First-principles data

HfZr2N3(110) surface (I4/mmm, tetragonal), 4.5-Å-thick slab; DFT (r2SCAN); calculated band-gap energy: 0.00 eV
WSTe (P63mc, hexagonal); HSE06@PBE; calculated band-gap energy: 0.86 eV
PbSiGe6 (Amm2); DFT (r2SCAN); calculated band-gap energy: 0.00 eV
gamma-copper(I) bromide(110) surface, 4.0-Å-thick slab; DFT (PBE); calculated band-gap energy: 1.41 eV [lab value: bulk CuBr (γ, cubic, F-43m): band gap = 3.08 eV (direct, at low temperature)]
molybdenum (Mo), (111) thin film, roughly 8 Å in thickness, outermost Mo sites occupied by Nb; DFT (PBEsol); calculated band-gap energy: 0.00 eV
Cd4SeS3 (P-43m, cubic); HSE06@PBE; calculated band-gap energy: 1.82 eV
ZnSiCS, (11-20) thin film, ~8 Å thick, indexed on the ordered crystal's axes, outermost S replaced by O; HSE06@PBE; calculated band-gap energy: 1.40 eV
cubic diamond (carbon), (111)-oriented surface, H-terminated 18.6 Å slab; MS2; calculated band-gap energy: 3.07 eV [lab value: bulk C (diamond, Fd-3m): band gap = 5.4 eV (298 K)]
YScNb2O8 (P2, monoclinic); DFT (PBEsol); calculated band-gap energy: 3.37 eV
Rb2CaHfSe4(010) surface (C2/m, monoclinic), 10.1-Å-thick slab; DFT (PBEsol); calculated band-gap energy: 0.30 eV
HfTa2C3(001) surface (I4/mmm, tetragonal), 6.7-Å-thick slab; DFT (r2SCAN); calculated band-gap energy: 0.00 eV
Al4PAs2Sb (Pmm2, orthorhombic); DFT (PBE); calculated band-gap energy: 0.75 eV
MgZnCd4O6 (C2); HSE06@PBE; calculated band-gap energy: 1.59 eV
SnPt2Se6 (C2/m, monoclinic); rev-vdW-DF2; calculated band-gap energy: 0.15 eV
Ta2AsP(010) surface (Imm2, orthorhombic), 3.4-Å-thick slab; DFT-LDA (remark: doubtful: the gap is so narrow that the bands may be crossed or inverted); calculated band-gap energy: 0.07 eV
wolframite-type scandium tantalate(001) surface (P2/c, monoclinic), 7.7-Å-thick slab; DFT (PBEsol); calculated band-gap energy: 2.99 eV
hafnium germanate (HfGeO4) (Cmmm, orthorhombic); HSE06@PBE; calculated band-gap energy: 3.44 eV
La4N3HF2 (Pm, monoclinic); hybrid DFT (HSE06); calculated band-gap energy: 2.32 eV
K4BePAs (R3m, rhombohedral); hybrid DFT (HSE06); calculated band-gap energy: 1.64 eV
Cs2TiCl4Br2(110) surface (Imm2, orthorhombic), 18.0-Å-thick slab; hybrid DFT (HSE06); calculated band-gap energy: 2.93 eV
tellurium-I(0001) surface, 21.8-Å-thick slab; HSEsol; calculated band-gap energy: 0.00 eV [lab value: bulk Te (P3121): band gap = 0.34 eV (crystalline Te)]
wurtzite aluminum nitride (P63mc, hexagonal); HSE06@PBE; calculated band-gap energy: 5.54 eV [lab value: band gap = 6.28 eV (wurtzite, 300 K)]
SnSiO4 (P-421m, tetragonal); r2SCAN+rVV10; calculated band-gap energy: 2.71 eV
HfSnS2Se2 (Pm, monoclinic), free-standing 2D crystal, 2-layer-thick film; HSEsol (remark: doubtful: so small a gap may close between the k-points); calculated band-gap energy: 0.04 eV